Simulation summary

[TaOCl<sub>2</sub>(OH)<sub>3</sub>]2- (solvent: water), distorted octahedral, singlet; ωB97M-V/SMD//B3LYP-D4 with no outer waters; lowest Wiberg bond order from Ta to Cl 0.28; highest Wiberg bond order from Ta to Cl 0.51; Wiberg bond order from Ta to oxo 1.67; Wiberg bond order from Ta to hydroxide 0.74